Calculated properties

formula; method; remark; result
Re_Mo defect in freestanding single-layer 2H-MoS2 at +2% biaxial strain; hybrid DFT (HSE06); "depends on the cell's size; a hybrid suits the metal reservoir poorly; not checked against measurements"; defect formation energy in the neutral charge state, with chemical potentials set by hcp Re and bcc Mo 1.76 eV
P_Se in a puckered SnSe single layer without substrate; r2SCAN+rVV10; "depends on the cell's size; not checked against measurements"; formation energy when neutral (from black P and solid Se) 1.68 eV
substitutional defect O_Se in an unsupported 1T-SnSe2 sheet one monolayer thick; hybrid DFT (HSE06); not checked against measurements; E^f[D^0] with O2 gas and solid Se as reservoirs -1.09 eV
substitutional V at the W site in freestanding monolayer 2H-WS2 under 2% biaxial tensile strain; rev-vdW-DF2; "a lower bound, as the guest's own compounds aren't counted; not checked against measurements"; "E_f (q = 0, W-rich, μ_V = μ(bcc V)) -0.05 eV; E_f (q = 0, S-rich, μ_V = μ(bcc V)) -2.50 eV"
F substitutional at the Se site of freestanding single-layer 2H-MoSe2; hybrid DFT (HSE06); not checked against measurements; E^f[D^0] with F2 gas and solid Se as reservoirs -0.51 eV
CH on N's site in free-standing monolayer h-BN; rev-vdW-DF2; "a lower bound, as the guest's own compounds aren't counted; not checked against measurements"; "E_f (q = 0), B-rich, μ_C from graphite and μ_H from H2 gas 0.20 eV; E_f (q = 0), N-rich, μ_C from graphite and μ_H from H2 gas 2.75 eV"
P substitutional at the Mo site of freestanding single-layer 2H-MoTe2; rev-vdW-DF2; not checked against measurements; formation energy when neutral (from black P and bcc Mo) 2.94 eV
As on S's site in free-standing monolayer 1T-SnS2; hybrid DFT (HSE06); not checked against measurements; E_form of the neutral defect relative to elemental solid As and α-S 2.24 eV